* GaAlTeO6 in P-421m, (100) surface, 4.6 Å film: DFT-PBE surface energy 0.90 J/m²
* diindium trisulfide in R-3, (11-20) surface, 6.5 Å film: DFT (LDA) surface energy 0.42 J/m²
* SnSeS in Imma, (110) surface, 5.4 Å film: DFT-PBE surface energy 0.24 J/m²
* Cd3Zn2S3Se2 in R3m, (11-20) surface, 4.1 Å film: DFT-PBE (remark: doubtful: it includes the strain energy of another functional's geometry) surface energy 0.25 J/m²
* Ta2NbCN2 in Amm2, (010) surface, 9.1 Å film: PET-OMAD-S (machine-learned potential) surface energy 3.23 J/m²
* orthorhombic TiNiSi in Pnma, (010) surface, 5.5 Å film: PW91 (remark: doubtful: it includes the strain energy of another functional's geometry) surface energy 2.64 J/m²
* Hg2Zn2S3Se in P3m1, (11-20) surface, 4.1 Å film: DFT-PBE surface energy 0.14 J/m²
* rutile VO2 in P42/mnm, (001) surface, 5.4 Å film: revPBE (remark: doubtful: it includes the strain energy of another functional's geometry) surface energy 0.76 J/m²
* MgAl5 in C2/m, (010) surface, 5.8 Å film: DFT-r2SCAN surface energy 0.90 J/m²
* CoTi in Pm-3m, (110) surface, 12.5 Å film: DFT-r2SCAN (remark: doubtful: it includes the strain energy of another functional's geometry) surface energy 1.78 J/m²
* Pt2Al3 in P-3m1, (0001) surface, 15.7 Å film: optB86b-vdW (remark: doubtful: it includes the strain energy of another functional's geometry) surface energy 1.68 J/m²
* Cs2TaCl6 in Fm-3m, (111) surface, 18.4 Å film: DFT-r2SCAN (remark: doubtful: it includes the strain energy of another functional's geometry) surface energy 0.09 J/m²
* Ga4AlAs5 in I-4, (100) surface, 18.0 Å film: PET-OMat-S (machine-learned potential) surface energy 0.86 J/m²
* In3PAsSb in Imm2, (100) surface, 8.6 Å film: DFT (LDA) surface energy 0.61 J/m²
* LiNi2Sn in Fm-3m, (110) surface, 8.5 Å film: DFT (LDA) (remark: doubtful: it includes the strain energy of another functional's geometry) surface energy 1.28 J/m²
* PdAuSn2 in P-3m1, (11-20) surface, 8.5 Å film: PET-MAD-S 1.6 (machine-learned potential) surface energy 0.90 J/m²
* Hf2WTiC4 in C2/m, (010) surface, 6.4 Å film: MACE-MPA-0 (machine-learned potential) surface energy 2.90 J/m²
* CuNi3 in Pm-3m, (111) surface, 6.0 Å film: DFT-PBEsol surface energy 2.15 J/m²
* KVSe2 in C2/c, (001) surface, 7.8 Å film: SevenNet-l3i5 (machine-learned potential) surface energy 0.43 J/m²
* CoNi2Al2 in Imm2, (010) surface, 5.3 Å film: SevenNet-0 (machine-learned potential) surface energy 1.96 J/m²
* hawleyite (cadmium monosulfide), (110) surface, 10.3 Å film: DFT-r2SCAN surface energy 0.46 J/m²
* HfGe2 in Cmcm, (001) surface, 9.4 Å film: MS2 (remark: doubtful: it includes the strain energy of another functional's geometry) surface energy 1.42 J/m²
* B1 baria, (001) surface, 11.0 Å film: WC (remark: doubtful: it includes the strain energy of another functional's geometry) surface energy 0.34 J/m²
* TaMo3N4 in C2/m, (010) surface, 7.2 Å film: PET-OMat-S (machine-learned potential) surface energy 2.22 J/m²
* NaMnP in P4/nmm, (100) surface, 7.4 Å film: SevenNet-0 (machine-learned potential) surface energy 0.83 J/m²
* LaNi2P2 in I4/mmm, (100) surface, 5.9 Å film: DFT-PBEsol (remark: doubtful: this method may have relaxed the cell to another structure than the given one) surface energy 1.55 J/m²
* Hf2Au in I4/mmm, (110) surface, 4.5 Å film: PET-MAD-S 1.6 (machine-learned potential) surface energy 1.96 J/m²
* InAlPSb in P3m1, (11-20) surface, 8.5 Å film: DFT-PBEsol surface energy 0.54 J/m²
* SnGeO4 in I41/a, (001) surface, 8.0 Å film: MS2 (remark: doubtful: it includes the strain energy of another functional's geometry) surface energy 0.87 J/m²
* RuNiGeSi in P21, (001) surface, 9.5 Å film: SevenNet-l3i5 (machine-learned potential) surface energy 1.23 J/m²
* Mn2Fe3 in Fmmm, (010) surface, 5.9 Å film: optB88-vdW (remark: doubtful: it includes the strain energy of another functional's geometry) surface energy 3.05 J/m²
* ScTaRu2Si2 in Pmn21, (100) surface, 4.0 Å film: DFT-PBE surface energy 2.10 J/m²